DFT results

We ran HSE12s on a neutral Ni-on-Sc antisite defect (6-fold site) in Sc3Ni4P4 in C2/m (33-atom supercell) and found that its density of states within about 0.4 eV of the Fermi level is 0.271 states/eV per atom. We ran r²SCAN on an YbVO4(100) slab in I41/amd (d_slab = 10.5 Å) and found that its magnetic moment is 0.2 μB/atom. When a neutral Te vacancy defect (site 1 of 5) in Zn6SeTe5 in Pm (24-atom supercell) is calculated with r²SCAN0, the calculated widest gap near the Fermi level is 2.076 eV and the calculated gap between filled and empty levels is 2.076 eV. We ran HSE on a neutral Au-on-Sc antisite defect in Sc2AuAl3 in R-3m (24-atom supercell) and found that its density of states within about 0.4 eV of the Fermi level is 0.493 states/eV per atom. When a neutral In vacancy defect in Ti4ZnInN2 in P-6m2 (32-atom supercell) is calculated with HSE, the density of states within about 0.4 eV of the Fermi level is 0.393 states/eV per atom. We ran r²SCAN+SOC on a neutral S vacancy defect in a sheet of RuS (36-atom supercell) and found that its work function is 5.0 eV. We ran WC on Ba2AuP in R-3m and found that its calculated smallest direct gap is 0.717 eV. When Ta11W in Cmmm is calculated with EAM (force field), the shear modulus (Hill average) is 72.89 GPa, the Young's modulus (Hill average) is 195.1 GPa, the Poisson's ratio (Hill average) is 0.338, the longitudinal speed of sound in a polycrystal is 4.198 km/s, the transverse speed of sound in a polycrystal is 2.076 km/s and the elastic Debye temperature is 265.8 K. When a neutral Sb vacancy (site 3 of 3) in Ca2RhNi3Sb4 in P-4m2 (30-atom cell) is calculated with GGA-PBEsol, the density of states within about 0.4 eV of the Fermi level is 0.605 states/eV per atom. We ran GGA-PBEsol on Ta2VFe3 in P63/mmc and found that its transverse speed of sound in a polycrystal is 2.611 km/s and its elastic Debye temperature is 371.8 K. We ran r²SCAN on a neutral In-on-As antisite defect (next to 1 Ga and 3 In) in In3Ga4P4As3 in R3m (42-atom supercell) (remark: doubtful: the moment doesn't fit the electron count, so bands are partly filled on this k-mesh) and found that its net spin moment of the cell is 0.667 μB and its largest spin moment on one atom is 0.074 μB. We ran vdW-DF3-opt1 on an AuCuSi(110) slab in F-43m (d_slab = 10.1 Å) and found that its work function is 4.9 eV.